Computed values

Within r2SCAN+rVV10 with dielectric-dependent hybrid r2SCAN band edges, the tetragonal InGaAs₂(100) [zincblende (110)]/cubic ZnTe(110) heterointerface (remark: not checked against measurements) is found to have a valence offset (film less substrate) of 0.28 eV and a conduction offset (film less substrate) of -1.43 eV.

Within r2SCAN+rVV10 with HSE06 band edges, the monoclinic HfZrO₄(001) [ferroelectric hafnia (100)]/t-ZrO₂(001) heterointerface is found to have a valence offset (film less substrate) of 0.33 eV and a conduction offset (film less substrate) of 0.36 eV.

Within r2SCAN+rVV10 with HSE06 band edges, the orthorhombic Cu₃AsS₄(110)/cubic ScN(100) heterointerface is found to have a valence offset (film less substrate) of -0.44 eV and a conduction offset (film less substrate) of -0.39 eV.

P-3m1 La2O3(0001) on P63/mmc InSe(0001) was studied in r2SCAN+rVV10 with HSE06 band edges, where its valence offset (film less substrate) equals -0.32 eV and its conduction offset (film less substrate) equals 3.84 eV.

the cubic InAs(110)/chalcopyrite AgGaTe₂(110) heterointerface was studied in r2SCAN+rVV10 with dielectric-dependent hybrid r2SCAN band edges (remark: not checked against measurements), where its valence offset (film less substrate) equals -0.05 eV and its conduction offset (film less substrate) equals -0.92 eV.

Within r2SCAN+rVV10 with HSE06 band edges, I4/mmm Ba2ZrS4(001) on Pbam Pb3O4(100) is found to have a valence offset (film less substrate) of -0.11 eV and a conduction offset (film less substrate) of -0.49 eV.

Within r2SCAN+rVV10 with HSE06 band edges, the orthorhombic AlGaN₂(110) [wurtzite (10-10)]/orthorhombic Ba₃P₄(010) heterointerface is found to have a valence offset (film less substrate) of -1.34 eV and a conduction offset (film less substrate) of 1.98 eV.

Within r2SCAN+rVV10 with HSE06 band edges, the triclinic Ca₂V₂O₇(101)/orthorhombic ZnSiN₂(010) heterointerface is found to have a valence offset (film less substrate) of -0.68 eV and a conduction offset (film less substrate) of -1.05 eV.

Within r2SCAN+rVV10 with HSE06 band edges, Pnma LaBO3(101) on P2/c ScNbO4(010) is found to have a valence offset (film less substrate) of 0.39 eV and a conduction offset (film less substrate) of 1.99 eV.

Within r2SCAN+rVV10 with dielectric-dependent hybrid r2SCAN band edges, the tetragonal AgInSe₂(101)/chalcopyrite AgGaTe₂(101) heterointerface, lattice match 2 (remark: not checked against measurements) is found to have a valence offset (film less substrate) of -0.61 eV and a conduction offset (film less substrate) of -0.72 eV.

Fm-3m Rb2O(100) on P2/c ScTaO4(11-1) was studied in r2SCAN+rVV10 with HSE06 band edges, where its valence offset (film less substrate) equals 4.73 eV and its conduction offset (film less substrate) equals 1.69 eV.

P-1 Ca2V2O7(100) on C2/m HgCdO2(11-1) was studied in r2SCAN+rVV10 with HSE06 band edges, where its valence offset (film less substrate) equals -1.40 eV and its conduction offset (film less substrate) equals 1.26 eV.

Within r2SCAN+rVV10 with HSE06 band edges, Fm-3m MgO(100) on I-42d CuAlS2(110) is found to have a valence offset (film less substrate) of -1.18 eV and a conduction offset (film less substrate) of 2.38 eV.

Within r2SCAN+rVV10 with HSE06 band edges, the cubic SiGe(110)/orthorhombic AlInN₂(100) [wurtzite (11-20)] heterointerface is found to have a valence offset (film less substrate) of 1.67 eV and a conduction offset (film less substrate) of 0.16 eV.

the tetragonal ZnSnAs₂(110)/cubic InP(110) heterointerface was studied in HSE06 hybrid DFT (remark: not checked against measurements), where its valence offset (film less substrate) equals 0.50 eV and its conduction offset (film less substrate) equals -0.22 eV.

Within r2SCAN+rVV10 with HSE06 band edges, the orthorhombic InI(001)/cubic GaAs(110) heterointerface is found to have a valence offset (film less substrate) of -0.48 eV and a conduction offset (film less substrate) of -0.37 eV.

Within r2SCAN+rVV10 with HSE06 band edges, P4/nmm BiOF(001) on P21/m Zn3Mo2O9(001) is found to have a valence offset (film less substrate) of -0.63 eV.

Within r2SCAN+rVV10 with HSE06 band edges, the cubic AlP(110)/rhombohedral BiAlO₃(112̄0) heterointerface is found to have a valence offset (film less substrate) of 1.89 eV.

Within r2SCAN+rVV10 with HSE06 band edges, the trigonal Te(101̄0)/cubic ZnTe(110) heterointerface is found to have a valence offset (film less substrate) of 0.15 eV and a conduction offset (film less substrate) of -1.47 eV.

P-4m2 CdZnTe2(100) [zincblende (110)] on P-4m2 HgCdTe2(100) [zincblende (110)], fit 3 was studied in HSE06 hybrid DFT (remark: not checked against measurements), where its valence offset (film less substrate) equals -0.13 eV and its conduction offset (film less substrate) equals 0.95 eV.

I4/mmm Sr3Ti2O7(001) on Fm-3m MgO(100) was studied in r2SCAN+rVV10 with HSE06 band edges, where its valence offset (film less substrate) equals 0.86 eV and its conduction offset (film less substrate) equals -2.38 eV.

Within r2SCAN+rVV10, F-43m BP(111)B on F-43m SiC(111)A, fit 4 (remark: not checked against measurements) is found to have a valence offset (film less substrate) of 1.17 eV and a conduction offset (film less substrate) of 0.86 eV.

Within r2SCAN+rVV10 with HSE06 band edges, the trigonal AgScSe₂(0001)/anosovite-type Ta₃N₅(001) heterointerface is found to have a valence offset (film less substrate) of 0.73 eV and a conduction offset (film less substrate) of -0.16 eV.

the cubic SiGe(110)/tetragonal AlInP₂(112) [zincblende (110)] heterointerface, lattice match 2 was studied in r2SCAN+rVV10 with HSE06 band edges (remark: not checked against measurements), where its valence offset (film less substrate) equals 0.97 eV and its conduction offset (film less substrate) equals -0.21 eV.